| Formula | Space group | Case | Functional | Remark | Result |
|---|---|---|---|---|---|
| SnTiSr$_2$O$_6$ | No. 25 | at 5 GPa | PBEsol | doubtful | hole effective mass m$_h$* harmonically averaged over directions 1.079 m_0 |
| Al5P4As | I-4 | - | PBEsol | - | volume 21.0 Å³ per atom |
| AlGaN$_2$ | No. 156 | - | PET-OMAD-S (machine-learned potential) | without LO-TO splitting | highest Γ-point phonon frequency 692 1/cm |
| Au$_2$SO$_4$ | No. 70 | - | LDA | - | electron effective mass 0.83 m_0 |
| TlAl2CP | P4mm | - | rev-vdW-DF2 | doubtful: the gap is so narrow that the bands may be crossed or inverted | calculated bandgap 0.10 eV |
| Si$_5$Ge$_4$Sn | No. 160 | +1.6% biaxial strain in the (0001) plane, other dimensions held | PBE | - | mean nearest-neighbour distance 2.446 Å; minimum distance from Si to its nearest neighbors 2.377 Å; longest Si–X distance (X = first-shell neighbor) 2.480 Å |
| CdCl$_2$ | No. 136 | - | r²SCAN | - | relative total energy (Pnnm phase taken as zero) 3.11 meV atom⁻¹ |
| PbSi$_5$C$_3$Ge$_3$ | No. 156 | +0.75% uniaxial strain along [1-100] | MACE-MPA-0 (machine-learned potential) | - | ΔE vs. the undeformed cell 0.285 meV atom⁻¹; axial stress under uniaxial loading (tensile positive) 0.714 GPa |